DFT results

reaction Al(N(CH3)2)2(Cp)* → Al(N(CH3)2)(Cp)* + N(CH3)2* on Al-terminated γ-TiAl(110) by harmonic transition-state theory on rev-vdW-DF2 (remark: this method missed its lab check on barriers) → log10 of the forward rate coefficient in s⁻¹ at 200 °C 9.4, log10 of the forward rate coefficient in s⁻¹ at 300 °C 10.1, log10 of the forward rate coefficient in s⁻¹ at 400 °C 10.6, lg(k_rev/s⁻¹) at 300 °C, site-normalised, unit coverages 5.8, log10 of the reactive sticking probability at 300 °C 0.0
Ru at the coincidence interface of Mo(110) with Al-terminated α-Al2O3(0001), one solute atom per 0.77 nm², matched at 11:4 surface cells, rotated by 7.1°, Al2O3 strained by 2.4% and -3.9% by GGA-PBEsol (remark: the same calculation in r2SCAN missed its lab check; an idealized interface, with no sites tried inside the Al2O3; the cell's two interfaces act on each other across the thin layer) → Rice-Wang change in work of separation per solute atom, solute on the Mo fracture surface (negative if embrittling) -0.22 eV
rocksalt TiN, B diffusing interstitially, path: the lowest for long-range travel by GGA-PBEsol (remark: a rival form or path lies close; not checked against measurements) → lowest eigenvalue of the saddle-point elastic dipole tensor relative to the orientation-averaged ground state (positive for lattice expansion) -3.7 eV, ΔP_2 (ΔP_1 ≤ ΔP_2 ≤ ΔP_3), principal values of the saddle-point elastic dipole minus the orientation-averaged ground-state dipole, positive = expansive -1.9 eV, largest principal value of the saddle-point elastic dipole tensor relative to the orientationally averaged ground-state dipole tensor (positive for lattice expansion) 16.5 eV
the reaction SiCl3CH3* → CH3* + SiCl3* on Si-terminated hexagonal MoSi2(10-11) by harmonic transition-state theory on optB88-vdW//rev-vdW-DF2 (remark: the same calculation in rev-vdW-DF2 missed its lab check on barriers) → log10 of the forward rate coefficient in s⁻¹ at 200 °C -9.4, log10 of the forward rate coefficient in s⁻¹ at 300 °C -5.4, log10 of the forward rate coefficient in s⁻¹ at 400 °C -2.7, lg(k_rev/s⁻¹) at 300 °C, site-normalised, unit coverages -6.7, log10 of the reactive sticking probability at 300 °C -16.8
AlHCl2 adsorbed on Ir(111) by rev-vdW-DF2 (remark: a bond is so stretched that an adsorbate may be little more than its pieces) → d_min(Al–Ir), adsorbate Al to surface Ir 2.45 angstrom, d_min(Cl–Ir), adsorbate Cl to surface Ir 2.50 angstrom, d_min(H–Ir), adsorbate H to surface Ir 1.63 angstrom, max. Al-Cl bond length (adsorbate) 2.25 angstrom
gaseous tris(ethylcyclopentadienyl)yttrium (Y(EtCp)3), C atom (bonded to H, 2 C and Y; C-C 1.41 Å, C-Y 2.73 Å; one of 6 alike), isolated molecule by PBEsol ΔSCF on r²SCAN+rVV10 geometries (remark: its lab check passed, but lacked some of these elements) → vacuum-referenced C 1s core-level binding energy calibrated against one experimental peak 289.35 eV, C 1s binding energy shift relative to C bonded to 4 H in gas-phase CH4 -1.49 eV
diamond cubic Si, substitutional Sn dopant neighboring interstitial Si (Sn(Si)–Si(i)), charge +1, spin 1/2, about Cs symmetry, nucleus: Sn with 5 Si at 2.52 to 2.68 Å, part of the defect, 2.68 Å from the atom with the most spin by DD-PBE0 on HSE06 geometries (remark: this charge is never the stable one) → local spin population from Voronoi analysis 0.015 electrons
stack of SiO2 on Si0.5Ge0.5(001) strained to Si, interface 2 by HSE (remark: one small model of the interface; the alloy is an ordered stand-in; this method missed its lab check) → VBO (VBM of Si0.5Ge0.5 minus VBM of amorphous SiO2) 4.67 eV, conduction band offset (CBO) of amorphous SiO2 relative to Si0.5Ge0.5, positive if the amorphous SiO2 CBM is higher 2.06 eV
monoclinic HfO2 [P21/c], N interstitial (N(i)), net spin 0 μB at charge +1 and 1 μB at charge 0, in a metastable form at charge 0 by HSE (remark: depends on the cell's size; from an extrapolated curve; such barriers missed their lab check, and real ones can be far lower) → classical e⁻ capture barrier (CCD curve crossing, q_initial = +1) 0.10 eV, Marcus-theory energy barrier to electron capture, initial charge +1 0.12 eV
the reaction C2H5* + O* → C2H4* + OH* on Ru(0001) by harmonic transition-state theory on RPBE//rev-vdW-DF2 → log10 of the forward rate constant in s⁻¹ at 200 °C, per site at unit coverages 0.0, log10 of the forward rate constant in s⁻¹ at 300 °C, per site at unit coverages 2.2, log10 of the forward rate constant in s⁻¹ at 400 °C, per site at unit coverages 3.8, lg(k_rev/s⁻¹) at 300 °C, site-normalised, unit coverages 6.0
bare W(110), reaction Ru(dmbd)(CO)3 → Ru(dmbd)(CO)2* + CO* (dissociative adsorption; dmbd = 2,3-dimethylbutadiene), 1.13 nm² cell by r²SCAN+rVV10 (remark: not checked against measurements) → pre-reaction adsorption energy, negative when bound -5.67 eV, E_rxn (product vs. separated reactants) -5.35 eV
zincite (ZnO), oxygen–zinc divacancy (VO–VZn), charge +1, spin 1/2, about C1 symmetry, nucleus: Zn with 4 O at 1.93 to 2.00 Å, 2.0 Å from the atom with the most spin, the lower in isotropic coupling's size of 2 such by HSE (remark: the isotropic part lacks core polarization) → isotropic hyperfine coupling constant of ⁶⁷Zn -17.7 MHz, ⁶⁷Zn dipolar hyperfine coupling T (A∥ = a_iso + 2T) -1.65 MHz
polar orthorhombic (Pca21) Hf0.5Zr0.5O2 with Sc on 6.25% of the cation sites and F on 3.12% of the anion sites, stress-free, one quasi-random Hf15Zr15Sc2O62F2 cell, single domain, axis 1 the long one and 3 along the polarization as counted from fluorite by LDA (remark: not checked against measurements) → piezoelectric strain constant d33 -2.7 pm/V, piezoelectric strain constant d31 -1.1 pm/V, piezoelectric strain constant d32 -2.3 pm/V, piezoelectric strain constant d15 -1.9 pm/V, piezoelectric strain constant d24 7.6 pm/V, effective piezoelectric coefficient d33,f of a clamped film along c -3.85 pm/V
tetragonal Al3Os2 [I4/mmm], vacant Os site (VOs) by RPBE + defect scattering theory (remark: not checked against measurements; spin-orbit coupling would change it) → Δρ_0,avg/c in the dilute limit 32.0 μΩ cm per at.%
non-crystalline Ga-Zn oxide of metal composition Ga:Zn = 1:1, O atom (bonded to 1 Ga and 3 Zn; 3.04 Å from the defect) at interstitial H (charge -1; as H on metal; nearest metals Zn at 1.7 Å, Zn at 1.9 Å, Zn at 2.3 Å, Zn at 2.8 Å and Zn at 3.0 Å) by r²SCAN (remark: such values missed their lab check; a learned potential made the glass; usually not the lowest form at this charge; includes a lasting rearrangement of the glass) → NQCC C_Q for ¹⁷O -2.82 MHz, asymmetry parameter η of the electric field gradient tensor 0.87
a-InGaZnO4 at a low density of 5.53 g/cm³, O atom (bonded to 3 In at 2.09 to 2.17 Å), defect-free, quenched sample 1 by r²SCAN with semicore states (remark: such values missed their lab check; a learned potential made the glass) → NQCC C_Q for ¹⁷O 5.91 MHz